Simulation summary

Q: What does hybrid DFT (HSE06) give for LaMnN3 in Cmcm, no. 63?
A: The computed Eg (direct) is 0.74 eV.

Q: What does hybrid DFT (HSE06) give for CuLaPb in P63/mmc, no. 194?
A: The computed band gap Eg is 0.00 eV.

Q: What does r2SCAN+rVV10 give for Cs3Mo2NaS8 in P-3m1, no. 164?
A: The ab-plane effective electron mass is 1.7 m0 and the electron effective mass along c is 3.3 m0.

Task: estimate the r2SCAN+rVV10 result for LaSe6Tl3Y2 in C2/m, no. 12.
Answer: electron effective mass m* 0.97 m0

Task: estimate the hybrid DFT (HSE06) result for Ca2O6VW in P21/c, no. 14.
Answer: computed Eg (direct) 1.49 eV and computed band gap including spin-orbit coupling 1.20 eV

Task: estimate the DFT (r2SCAN) result for zinc monoarsenide (ZnAs) in P-1, no. 2.
Answer: closest Zn–As contact distance 2.44 Å

Task: estimate the DFT (r2SCAN) result for C14 Os2Zr.
Answer: C11 438 GPa, C12 214 GPa, C13 203 GPa, C33 407 GPa and C44 80.2 GPa

Task: estimate the DFT (r2SCAN) result for LaP2Ru in P21/m, no. 11.
Answer: electronic DOS at the Fermi energy 0.42 per eV per atom

Task: estimate the DFT (r2SCAN) result for silver dithionate (AgSO3) in P21/c, no. 14.
Answer: occupation n_4d per Ag atom 10, DOS-weighted average of E − E_VBM over occupied Ag 4d states -0.96 eV, occupation n_3p per S atom 1.8, DOS-weighted average of E − E_VBM over occupied S 3p states -7.41 eV, occupation n_2p per O atom 4.8 and DOS-weighted average of E − E_VBM over occupied O 2p states -3.97 eV

Q: What does r2SCAN+rVV10 give for C12H16Cl2O2 in P21/c, no. 14?
A: The electron density-of-states effective mass is 11 m0, the effective density of states in the conduction band at 300 K is 9e+20 cm⁻³, the energy separation to the next conduction band is 0.00 eV, the valence-band hole effective mass is 9.6 m0, the hole DOS mass mdh is 11 m0 and the Nv at 300 K is 8.9e+20 cm⁻³.

Q: What does r2SCAN+rVV10 give for C11H18O4 in P21?
A: The enthalpy of formation is -0.33 eV/atom.

Q: What does DFT (r2SCAN) give for Ti2V2Ru in I4/mmm?
A: The compression modulus is 148 GPa.

Q: What does hybrid DFT (HSE06) give for I2MgN2 in C2/m, no. 12?
A: The computed Eg (direct) is 5.06 eV, the computed band gap including spin-orbit coupling is 4.18 eV and the computed spin-orbit-corrected direct band-gap energy is 4.82 eV.

Q: What does DFT (r2SCAN) give for Ag3Al4AuLa2 in P-4m2, no. 115?
A: The orbital-resolved DOS at EF for La 5d (eV⁻¹ per La atom) is 1.25, the orbital-resolved DOS at EF for La 4f (eV⁻¹ per La atom) is 0.088, the orbital-resolved DOS at EF for Ag 4d (eV⁻¹ per Ag atom) is 0.085, the orbital-resolved DOS at EF for Au 5d (eV⁻¹ per Au atom) is 0.13 and the orbital-resolved DOS at EF for Al 3p (eV⁻¹ per Al atom) is 0.57.

Task: estimate the DFT (r2SCAN) result for AgGa2La8 in C2/m, no. 12.
Answer: plasma frequency 2.18 eV, rms electron group velocity at EF 2.53 ×10⁵ m/s, product of electrical resistivity ρ and carrier mean free path λ 28.1 ×10⁻¹⁶ Ω m², lowest Drude plasma frequency 1.82 eV, largest intraband plasma frequency 2.37 eV and product of resistivity and electron mean free path along the most favourable axis 24.6 ×10⁻¹⁶ Ω m²

Task: estimate the DFT (r2SCAN) result for CaCo9La2 in R-3m, no. 166.
Answer: Vzz(Ca) 3.72 ×10²¹ V/m², asymmetry parameter η of the Ca EFG tensor 0.00, modulus of the calcium nuclear quadrupole coupling e²Qq/h 3.67 MHz, highest pure quadrupole resonance frequency of calcium 0.787 MHz, Vzz(La) -7.57 ×10²¹ V/m² and asymmetry parameter η of the La EFG tensor 0.00